r2SCAN run on orthorhombic C1 Hf1 Mn2 Si1 (Cmcm) finished: Mn-site μ_spin magnitude (incl. SOC) = 1.71 μ_B
r2SCAN+rVV10 run on monoclinic Cl4 Cs2 F2 Ta1 (C2/m) finished: net magnetization = 0.00 Bohr magnetons per atom